With HSE06, we obtain for an aluminum–zirconium defect pair (AlHf–ZrHf) in monoclinic hafnium(IV) oxide (charge 0, spin 1/2, about C1 symmetry, nucleus: Hf with 7 O at 2.02 to 2.29 Å, 2.29 Å from the atom with the most spin) (remark: a lower, rearranged state exists; the isotropic part lacks core polarization) an isotropic hyperfine coupling constant of ¹⁷⁷Hf of -15.2 MHz and a dipolar ¹⁷⁷Hf hyperfine coupling constant T (A∥ = a_iso + 2T) of -0.80 MHz.